Simulation summary

Compound; Symmetry; System; Functional; Result
V4N5(10-18) surface; No. 194; -; DFT-PBEsol; work function φ 4.14 eV
theta-dinickel silicide(11-24) surface; -; NSP calculation; DFT-r2SCAN; specific surface energy 2.00 J/m²
LiSrAlSb2; No. 10; -; r²SCAN with the gap of HSE06, with independent particles; "Im(ñ) of the film at 365 nm 2.09; film n at 365 nm 3.79"
BiAsO3; P21/c; -; r²SCAN, of the electrons alone, at long wavelengths; "double refraction 0.098; refractive index (RI) 2.241"
monoclinic vanadium tetrasulfide(001) surface; -; -; DFT-r2SCAN; specific surface energy 0.05 J/m²
Sc4SeS5; No. 47; -; r²SCAN+rVV10; bulk modulus 64 GPa
Ag2MgSnTe4; No. 82; temperature: 300; Boltzmann equation in PET-MAD, on a structure that the potential relaxed and DFT didn't; "κ_C/(κ_P + κ_C) at room temperature (phonon BTE, ML potential) 5.49 %; τ_4ph⁻¹/τ_tot⁻¹ for heat-carrying phonons at room temperature (machine-learned potential, Boltzmann equation) 24.8 %; phonon MFP at 50% of cumulative κ_L at room temperature from the Boltzmann transport equation with an MLIP 66.3 nm; BTE-calculated a-axis lattice thermal conductivity κ_L at room temperature using a machine learning potential (MLP) 1.31 W/m·K; κ_ph,b (300 K, MLIP + BTE) 1.31 W/m·K; c-axis lattice thermal conductivity at room temperature from the Boltzmann transport equation with a machine-learned potential 1.23 W/m·K"
K4Ba3Bi7O21; No. 166; -; r²SCAN+rVV10; "shear modulus G 78 GPa; Young's modulus E 194 GPa"
LiCu5Al6Si11P20Se4; No. 1; -; DFT-HSE06; formation energy -0.44 eV per atom
LuSc7O4; No. 160; -; DFT-r2SCAN; "shear modulus G 31 GPa; Young's modulus E 85 GPa"
TlGeTe2; I4/mcm; -; r²SCAN+rVV10; magnetization M 0.00 μB per atom
Bi3S4Cl; No. 12; -; an optimally tuned hybrid with spin-orbit coupling; calculated electronic band gap 1.81 eV